formula & theory & remark & reaction energy for dissociation at 0 K [eV] \\
\hline
gas-phase reaction Ir(OH)⁻ → Ir⁻ + OH & ωB97M-V//ωB97X-D3(BJ) & not checked against measurements; a ground state's spin is unsure & 3.13 \\